First-principles data

compound  system  functional  nonlocal dispersion term of the adsorption energy [eV]
F$_2$(ads) on clean Ni(111)  coverage 1.20 per nm², reacted: split into 2 × F (on Ni), 1 F-F bond opened  r2SCAN+rVV10  -0.16